Computed values

ZnMgF4 (space group Cmmm) by AM05 → electron effective mass 0.50 m_e
AlY3O6 (space group R-3) by DFT-r2SCAN → electron effective mass 2.05 m_e
Hf3Si3N8 (space group R3) by DFT-PBEsol → electron effective mass 1.00 m_e
NaCl-type SrTe, +3% isotropic strain within the (001) plane by DFT-PBEsol (remark: doubtful) → electron effective mass 0.36 m_e
AlGaP2 (space group P-4m2), -2.4% isotropic strain within the (100) plane by DFT-PBEsol → electron effective mass 0.40 m_e
YScIn2N4 (space group P2/m) by DFT-r2SCAN → electron effective mass 0.47 m_e
HfSn2GeO8 (space group Cmm2), +3% uniaxial strain along [100], other dimensions held by DFT-r2SCAN → electron effective mass 0.29 m_e
ZnMgTe2 (space group P3m1), +1.2% isotropic strain within the (0001) plane by PBE+D3 → electron effective mass 0.12 m_e